{"compound": "Lu2Sc3In2N7", "space_group": "#160", "method": "DFT-PBEsol", "formation energy [eV per atom]": -1.36}
{"compound": "Cu4HfTe4", "space_group": "I-42m", "method": "BLYP", "remark": "doubtful: it includes the strain energy of another functional's geometry", "formation energy [eV per atom]": -0.33}
{"compound": "GaB2P3", "space_group": "P3m1", "method": "PET-MAD-S 1.6 (machine-learned potential)", "formation energy [eV per atom]": -0.28}
{"compound": "GaAlN2", "space_group": "#156", "method": "SCAN", "remark": "doubtful: it includes the strain energy of another functional's geometry", "formation energy [eV per atom]": -1.09}
{"compound": "In5AlSb3As3", "space_group": "#156", "method": "DFT-HSE06", "formation energy [eV per atom]": -0.28}
{"compound": "LaInGe", "space_group": "#156", "method": "PET-OMAD-S (machine-learned potential)", "formation energy [eV per atom]": -0.62}
{"compound": "La3AlS6", "space_group": "#156", "method": "DFT-HSE06", "formation energy [eV per atom]": -1.83}
{"compound": "Ag2Tl2S3Se", "space_group": "#5", "method": "DFT-PBEsol", "formation energy [eV per atom]": -0.16}
{"compound": "AgCuCdGeSe3S", "space_group": "#1", "method": "DFT-PBEsol", "formation energy [eV per atom]": -0.31}
{"compound": "MgTi2Ir3", "space_group": "#123", "method": "BEEF-vdW", "formation energy [eV per atom]": -0.78}
{"compound": "Sn2Si3C4Ge", "space_group": "R3m", "method": "DFT-HSE06", "formation energy [eV per atom]": 0.49}
{"compound": "MgGaInSe2Te2", "space_group": "#5", "method": "DFT-r2SCAN", "formation energy [eV per atom]": -0.76}
{"compound": "CaB2GeO6", "space_group": "#148", "method": "DFT (LDA)", "remark": "doubtful: it includes the strain energy of another functional's geometry", "formation energy [eV per atom]": -2.73}
{"compound": "VMoP2", "space_group": "#164", "method": "RPA@r²SCAN", "formation energy [eV per atom]": -0.75}
{"compound": "Ti4ZnC2S", "space_group": "#187", "method": "DFT-HSE06", "formation energy [eV per atom]": -1.04}
{"compound": "Al4AsSb3", "space_group": "#115", "method": "DFT (LDA)", "remark": "doubtful: it includes the strain energy of another functional's geometry", "formation energy [eV per atom]": -0.20}
{"compound": "MgSc2O4", "space_group": "#227", "method": "DFT-r2SCAN", "formation energy [eV per atom]": -3.60}
{"compound": "K2PbSnBi2", "space_group": "P3m1", "method": "PET-MAD-S 1.6 (machine-learned potential)", "formation energy [eV per atom]": -0.37}
{"compound": "PdAu3N", "space_group": "#221", "method": "DFT-PBEsol", "formation energy [eV per atom]": 0.61}
{"compound": "Sc2HfSe4", "space_group": "#65", "method": "MS1", "formation energy [eV per atom]": -1.60}
{"compound": "Ag2In2SeSTe2", "space_group": "#1", "method": "MACE-MPA-0+D3(BJ) (machine-learned potential)", "formation energy [eV per atom]": -0.31}
{"compound": "Al2Ga2N3As", "space_group": "P3m1", "method": "SevenNet-0 (machine-learned potential)", "remark": "doubtful: it relaxed to a cell whose proportions differ from the given one's by over 8%", "formation energy [eV per atom]": -0.49}
{"compound": "Ti2Rh2AsP", "space_group": "P-4m2", "method": "DFT-r2SCAN", "formation energy [eV per atom]": -1.06}
{"compound": "HfNb2V3N6", "space_group": "#149", "method": "DFT-HSE06", "remark": "doubtful: it includes the strain energy of another functional's geometry", "formation energy [eV per atom]": -1.25}
{"compound": "AuAg2Zn", "space_group": "#123", "method": "DFT-r2SCAN", "formation energy [eV per atom]": -0.09}
{"compound": "Al2Si2O7", "space_group": "#12", "method": "DFT-HSE06", "formation energy [eV per atom]": -2.99, "experimental value": "Al2Si2O7 (metakaolinite): formation enthalpy = -792.7 kcal/mol, or -3.125 eV/atom (298 K)"}
{"compound": "MgLuYAl", "space_group": "#216", "method": "MS1", "formation energy [eV per atom]": -0.28}
{"compound": "WNi3MgZn", "space_group": "#139", "method": "DFT-r2SCAN", "formation energy [eV per atom]": -0.09}
{"compound": "CaTi2Ir2", "space_group": "#139", "method": "r²SCAN-L", "formation energy [eV per atom]": -0.78}
{"compound": "Co2B (dicobalt boride)", "space_group": "#140", "method": "DFT-r2SCAN", "formation energy [eV per atom]": -0.20}
{"compound": "LaInO", "space_group": "#129", "method": "MACE-MPA-0 (machine-learned potential)", "formation energy [eV per atom]": -2.21}
{"compound": "NaAlTe2", "space_group": "#115", "method": "DFT-HSE06", "formation energy [eV per atom]": -0.77}